[ωB97M-V/SMD//B3LYP-D4] Si–Si bond scission by OH⁻ in water for the silicon model cluster Si(SiH3)3–SiH3, direct reaction in 1 M etchant without forming an adduct, 3 extra explicit solvent waters (remark: this method missed its lab check): electronic energy change on forming the reactant complex from the isolated reactants = -21.0 kJ/mol, electronic energy of the first transition state relative to the separated reactants (Si-O forms, Si-Si breaks and H transfer) = -0.7 kJ/mol, relative electronic energy of the bond-cleaved intermediate with a new group on the central atom (separated reactants as zero) = -29.2 kJ/mol, Eel(TS2, H transfer) − Eel(separated reactants) = 6.3 kJ/mol, relative electronic energy of the product complex (separated reactants set to zero) = -100.5 kJ/mol
[RPBE//rev-vdW-DF2] Mo((CH3)3CN)2(N(CH3)2)2 adsorbed on Mo(110) precovered with 14.3 Zn per nm², slab area 1.75 × 10⁻¹⁴ cm² per cell (remark: the same calculation in rev-vdW-DF2 missed its lab check on clean surfaces; it binds differently on the clean surface): E_ads − E_ads(clean surface), positive if weaker = 1.97 eV
[rev-vdW-DF2] bare Si(001)-2×1, band of the antisymmetric Ge-H stretch of GeH3 bonded to Ge (2 modes per cell) at the reacting site after the step GeH4(g) → GeH3* + H* (at neighbouring atoms of two dimers in one row (bare Si and bare Ge)), computational cell 2.4 nm² in area (remark: the product may have lower forms): intensity-weighted harmonic frequency ΣI_iω_i/ΣI_i = 2075 1/cm
[DD-RSH-CAM] 3C-carborundum, interstitial Ni (remark: a lower state may be missing; this method missed its lab check on levels): zero-phonon line (ZPL) for hole capture at q = 0 = 1.68 eV, Franck-Condon shift dFC for capture of a hole by a center of charge 0 = 0.45 eV, mean phonon energy of the q → q + 1 hole-capture transition with q = 0 = 92 meV, Huang–Rhys factor (lower bound) for hole capture in the 0 charge state = 4.9, classical energy barrier for hole capture by multiphonon emission at charge 0 = 0.83 eV, peak emission energy Eem for hole capture at charge 0 (if radiative) = 1.22 eV
[r²SCAN] indium vacancy with incorporated hydrogen near the interface between amorphous Al2O3 and the amorphous In3GaZn2O8 beneath it, d_int = 2.3 Å (in a-In3GaZn2O8, from interface #1) (remark: one site in one model; shallow levels aren't counted; the passivant doesn't stay bonded at the defect; the defect moves or rebonds away from this site; includes a wider rearrangement of the stack): most stable defect charge state with the Fermi energy at the amorphous In3GaZn2O8 valence-band edge = 1 e, equilibrium defect charge in the n-type limit, EF = EC of amorphous In3GaZn2O8 = -2 e
[PBEsol (partly with r²SCAN force constants) + T-matrix and Boltzmann transport] beta-gallia [C2/m, monoclinic], Ta incorporated on the Ga sublattice, Ga_oct site, charge state +2, n_def = 1 × 10²⁰ cm⁻³, scattering by free carriers not included (remark: the same calculation in r2SCAN missed its lab check on dopants that give free carriers; the defect's scattering is probably a little low; the longest shear waves are probably too slow): ⟨τph-def⁻¹⟩ at 1 THz = 1.2 ns⁻¹
[HSE06 at r²SCAN's lattice] rhombohedral lanthanum aluminum oxide [R-3c, rhombohedral], interstitial H, charge +1, C1 symmetry, local vibrational mode: the 2nd highest of 3, a bend or wag of H across its bond to O: harm. freq. = 1149 1/cm
[rev-vdW-DF2 on r²SCAN+rVV10 geometries] a-GeSe2, reaction Se-Se + HF → Se-F + H-Se of one molecule with one Se-Se bond, at one 2.41 Å bond picked for a low transition state and for a low product, with the attacked Se bonded to 1 Ge and 1 Se, and the leaving Se to 1 Ge and 1 Se at an angle of 86° to the bond (remark: the same calculation in r2SCAN+rVV10 missed its lab check on reaction energies; a learned potential made the glass): product-state energy with the free molecule plus empty glass as the zero of energy (negative = more stable) = 0.71 eV
[r²SCAN+rVV10] polar o-phase of ZrO2 (Pca2_1) with Si substituting 6.25% of the cations and 3.12% of the O sites left vacant without charge compensation, zero external stress, random alloy modelled by one Zr30Si2O62 SQS: Si effective coordination number = 4.4, average first-shell bond length of Si = 1.741 Å, Zr effective coordination number = 6.4, average first-shell bond length of Zr = 2.137 Å, O effective coordination number = 3.1, average first-shell bond length of O = 2.093 Å
[r²SCAN+rVV10] a-SiCN:H with 21 at.% H (modeled as Si46N32C26H28), reaction Si-H + HF → Si-F + H2 of one molecule with one Si-H bond, at one 1.49 Å bond picked as typical, with the attacked Si bonded to H at 1.49, N at 1.87, C at 1.88 and C at 1.98 Å, and the leaving H to 1 Si (remark: barely checked against measurements; the glass is a bond-switching model; this glass's gap and easiest reactions may be those of defects; probably about 0.2 eV too low, to judge by coupled cluster on molecules): transition-state energy relative to the gas-phase molecule and pristine glass = 1.09 eV, ΔE‡ relative to the molecule's lowest minimum beside the bond = 1.59 eV
[HSE06 on r²SCAN geometries] amorphous InGaZnO4, Zn atom (bonded to 4 O; 3.40 Å from the defect) at an O vacancy holding one H (charge +1; as H on metal; the missing O was bonded to 1 In and 2 Zn; nearest metals Zn at 2.0 Å, In at 2.1 Å, Zn at 2.3 Å, Ga at 2.8 Å and Ga at 3.0 Å) (remark: such values missed their lab check; a learned potential made the glass): ⁶⁷Zn C_Q = -17.2 MHz
[HSE06-D3//r²SCAN+rVV10] AlCl3 on a GaN(0001) slab with NH2 on three out of four top Ga atoms and NH3 on the others, molecular adsorption, coverage 0.95 nm⁻² (remark: not checked against measurements; the slab has an unscreened polarization field; counts from the monomer, though the vapour can be largely dimers): adsorbate binding energy Eb (more negative = stronger binding) = -2.04 eV